Calculated properties

| Crystal | Space group | System | Theory | Result |
|---|---|---|---|---|
| InGa2AlO6 | R3, no. 146 | - | MACE-MPA-0 (machine-learned potential) | shear modulus (Hill average) 82.63 GPa; Young's modulus (Hill average) 215.9 GPa; elastic constant C11 332.0 GPa; elastic constant C12 152.4 GPa; elastic constant C13 108.4 GPa; elastic constant C33 285.4 GPa |
| Ga4N3Sb | P3m1, no. 156 | - | LDA | formation energy -0.47 eV per atom |
| WSeTe | P-6m2, no. 187 | - | PBE+D3(BJ) | volume 22.0 Å³ per atom |
| Hf3TiS8 | I-42m, no. 121 | at p = 9 GPa | CHGNet 0.3.0 (machine-learned potential) | volume 18.6 Å³ per atom |